Calculated properties

Compound; Space group; Method; Result
Li3CeBi2; P-3m1; r2SCAN meta-GGA; magnitude of the spin contribution to the cerium magnetic moment in the presence of SOC 1.08 Bohr magnetons
LaGdO2Te; I4mm; r2SCAN meta-GGA; magnitude of the spin contribution to the gadolinium magnetic moment in the presence of SOC 6.83 Bohr magnetons